Pt2PdSn6 (space group P-3m1) by v2-sregTM → density of states within about 0.2 eV of the Fermi level 0.341 states/eV per atom
SrAg2Zn (space group R3m), neutral Ag interstitial, 32-atom cell, from the pure elements by r²SCAN → formation energy 0.16 eV
WMo3S3Se5 (space group Pm), N substituting for Se (site 4 of 5), 1 in 10 by r2SCAN+D3(BJ) → lattice constant a 5.586 Å, lattice constant b 3.228 Å, lattice constant c 12.78 Å, mean distance from the doped site to its 3 nearest neighbours 1.995 Å, change in volume per atom -1.848 %
ordered Sr0.2Ca0.8O (space group C2/m), (010) surface, d_slab = 5.1 Å by r²SCAN → ionization energy 3.30 eV
Al6CuPt (space group Pmmm), Au on the Pt site, Au doping level: 16.7% by r²SCAN (remark: doubtful: the k-mesh, or the interpolation on it, may be too coarse) → lattice constant a 2.795 Å, lattice constant b 5.604 Å
Ga4NP2As (space group Cm), S on the P site (site 2 of 4), site fraction 1/12 by PET-OMAD-S+D3(BJ) (machine-learned potential) → substitution energy -0.45 eV
MoNb4Ge3 (space group I4/mcm), (101) surface, d_slab = 4.5 Å by r²SCAN → density of states within about 0.2 eV of the Fermi level 0.646 states/eV per atom
Ni4GeSi (space group P4mm), neutral Si vacancy, 24-atom cell by LDA → density of states within about 0.4 eV of the Fermi level 0.613 states/eV per atom